[SevenNet-l3i5+D3(BJ) (machine-learned potential)] Sr2ScO3Cl (P4/nmm): bulk modulus B_0 = 80 GPa
[PET-OMAD-S (machine-learned potential)] Pb3Zn2Te5 (C2/m): bulk modulus B_0 = 41 GPa
[rVV10] AsH2O6PZr (P3): bulk modulus B_0 = 31 GPa
[HSE06] AlH3Na3Sb3Sc2 (R3) (remark: doubtful: the cell is unstable against strain in DFT): bulk modulus B_0 = 39 GPa
[r²SCAN] Al3Ga (Pm-3m): bulk modulus B_0 = 82 GPa
[Stillinger-Weber (force field)] Cd3Hg2STe4 (Imm2): bulk modulus B_0 = 46 GPa
[r2SCAN+D3(BJ)] Hf3S4Te2 (C2/m): bulk modulus B_0 = 27 GPa
[HSE06] AlBaGeZn2 (I4mm): bulk modulus B_0 = 53 GPa
[HSE06] AsIn4NSb2 (Pmm2): bulk modulus B_0 = 57 GPa
[PET-OMat-S (machine-learned potential)] LiSrP (R-3m): bulk modulus B_0 = 33 GPa
[PET-OMAD-S (machine-learned potential)] half-Heusler CdLiP: bulk modulus B_0 = 59 GPa
[SevenNet-l3i5 (machine-learned potential)] MgPb2SSe2 (Imm2): bulk modulus B_0 = 53 GPa
[GGA-PBEsol] Hf2PtW (Fm-3m): bulk modulus B_0 = 200 GPa
[GGA-PBEsol] Li4NiZn3 (P4/mmm): bulk modulus B_0 = 43 GPa
[PBEsol+D3] AsHSr (R3m): bulk modulus B_0 = 40 GPa
[r²SCAN] RbPBr6 (C2/m): bulk modulus B_0 = 9 GPa